Computed values

When S substituting for Br (site 2 of 2) in RbK2SbBr6 [R3] (1 in 18) is calculated with r2SCAN, the total magnetic moment per cell is 1 Bohr magnetons and the largest single-site spin moment (m_max) is 0.171 Bohr magnetons. When Cd(Zr) in monoclinic O2Zr [No. 14] (1 of 8 replaced) is calculated with optB86b-vdW, the total magnetic moment per cell is 2 Bohr magnetons and the largest single-site spin moment (m_max) is 0.362 Bohr magnetons. When neutral v(N) in B2GaInN4 [No. 121] (simulation box of 32 atoms) is calculated with PBEsol (remark: doubtful), the total magnetic moment per cell is 0.216 Bohr magnetons and the largest single-site spin moment (m_max) is 0.018 Bohr magnetons. We ran r2SCAN on Mg substituting for Al (site 2 of 4) in GaAlP2 [C2] (1 in 8) (remark: doubtful) and found that its total magnetic moment per cell is 0.175 Bohr magnetons and its largest single-site spin moment (m_max) is 0.037 Bohr magnetons. We ran vdW-DF-cx on neutral v(I) (site 2 of 2) in F2I2O6Sn [No. 4] (simulation box of 44 atoms) and found that its total magnetic moment per cell is 1 Bohr magnetons and its largest single-site spin moment (m_max) is 0.388 Bohr magnetons. We ran SCAN on neutral v(I) (next to 6 Sr) in CaINSr [No. 187] (simulation box of 32 atoms) and found that its total magnetic moment per cell is 0.994 Bohr magnetons and its largest single-site spin moment (m_max) is 0.017 Bohr magnetons. When Ge(Li) (site 1 of 3) in Li7O6Ta [No. 146] (1 of 14 replaced) is calculated with TPSS, the total magnetic moment per cell is 1 Bohr magnetons and the largest single-site spin moment (m_max) is 0.625 Bohr magnetons. We ran r2SCAN on Ga(Nb) in Cu3Nb2O8 [No. 2] (1 of 4 replaced) (remark: not the ground state; doubtful: two programs disagree under PBEsol) and found that its total magnetic moment per cell is 4 Bohr magnetons. When Sb(S) in Ba2H2S [No. 164] (1 of 6 replaced) is calculated with HSE06, the total magnetic moment per cell is 1 Bohr magnetons and the largest single-site spin moment (m_max) is 0.481 Bohr magnetons. When neutral v(Cl) (site 1 of 2) in Cl2HLa [No. 160] (simulation box of 28 atoms) is calculated with rVV10, the total magnetic moment per cell is 1 Bohr magnetons and the largest single-site spin moment (m_max) is 0.068 Bohr magnetons. We ran r2SCAN on Cs substituting for Ba in Ba2LaTaO6 [R-3] (7.14% Cs) and found that its total magnetic moment per cell is 0.999 Bohr magnetons and its largest single-site spin moment (m_max) is 0.039 Bohr magnetons. When a neutral Ga-on-P antisite in In2GaPSb2 [P3m1] (24-atom cell) is calculated with LDA (remark: doubtful: the moment doesn't fit the electron count, so bands are partly filled on this k-mesh), the total magnetic moment per cell is 0.628 Bohr magnetons and the largest single-site spin moment (m_max) is 0.104 Bohr magnetons. When a neutral F vacancy (next to 1 H and 1 Mn) in K2H2MnOF5 [P21/m] (44-atom cell) is calculated with HSE06 (remark: not the ground state), the total magnetic moment per cell is 17 Bohr magnetons and the largest single-site spin moment (m_max) is 4.106 Bohr magnetons. When Mn substituting for Zn (site 3 of 4) in Cd3Zn4O7 [Cm] (1 in 12) is calculated with r2SCAN+rVV10, the total magnetic moment per cell is 4.92 Bohr magnetons and the largest single-site spin moment (m_max) is 4.067 Bohr magnetons. When S(O) (next to 2 Ni and 1 Te) in NiO4Te [No. 14] (1 of 24 replaced) is calculated with PBEsol, the total magnetic moment per cell is 0.074 Bohr magnetons and the largest single-site spin moment (m_max) is 1.439 Bohr magnetons. When Hf(Cu) in BC4CuN4 [No. 215] (1 of 4 replaced) is calculated with PBEsol+U, the total magnetic moment per cell is 0.997 Bohr magnetons and the largest single-site spin moment (m_max) is 0.349 Bohr magnetons.